Simulation summary

r²SCAN gives the (001) surface of Cd1 Li2 O4 Ti1 in I-42m, #121 an adsorption energy of H2O calculated with this run's functional of -1.22 eV.